Calculated properties

compound & theory & remark & work function of the surface before the arrival of O$_2$ [eV] \\
\hline
O$_2$ on monolayer osmium supported on ruthenium (0001) with 3/4 monolayer of adsorbed oxygen & BEEF-vdW (Quantum ESPRESSO) & may be unconverged & 6.39 \\